crystal  symmetry  system  functional  remark  result
β-gallium sesquioxide  C2/m  pair made of a native oxygen interstitial and silicon incorporated on the gallium sublattice, most stable geometry for each charge state  DD-r2SCAN  not checked against measurements  E(+1/-1) - E_VBM 3.53 eV; ∂(ε(+1/-1) − E_VBM)/∂P -2 meV/GPa; pressure coefficient of the depth of the (+1/-1) charge transition level below the conduction band edge 47 meV/GPa
one extra Ru atom in porous carbon-doped silicon oxide (SiCOH) with two methyl groups for each three Si  -  mean over the most stable site of each cell  PBEsol on r2SCAN geometries  not checked against measurements; the glass is a bond-switching model; this method may prefer other sites  E(+2/0) - E_VBM 1.15 eV
interstitial Cu in amorphous SiOCN containing 11% H  -  mean over the most stable site of each cell  r2SCAN+rVV10 on r2SCAN geometries  not checked against measurements; the glass is a bond-switching model  E(+1/0) - E_VBM 2.32 eV; acceptor ionization energy (0/-1) 2.52 eV
4H-carborundum  -  hafnium incorporated on the carbon sublattice, at the 2b Wyckoff position with 4 Si nearest neighbours, average distance 1.88 Å  G₀W₀@r2SCAN + r2SCAN relaxation energies  spin-orbit coupling matters here, and is left out; less sure for a partly filled d or f shell; the host's gap may be too narrow; not converged with the cell's size; not checked against measurements  E(+2/+1) - E_VBM 2.04 eV; E(+1/0) - E_VBM 2.45 eV; acceptor ionization energy (0/-1) 3.06 eV